Compound, Symmetry, System, Functional, Remark, "Spectral width of the emission at T = 0 K (e⁻ capture, initial q = +1) [eV]"
orthorhombic hafnium oxide, Pca2_1, "Ti atom occupying a Hf lattice site, net spin 1 μB at charge +1 and 0 μB at charge 0", HISS, the same atoms are lower as another defect; such values missed their lab check, 0.56